rev-vdW-DF2 run on CH3CH2O adsorbed on CO-precovered Mo(110) with 10.7 CO per nm², A = 1.12 nm² finished: nearest-neighbour O_ads–Mo_surf distance = 2.14 Å, longest intra-adsorbate C-H bond length = 1.10 Å, adsorbate C–C bond length = 1.50 Å, d_C–O of the adsorbed species = 1.50 Å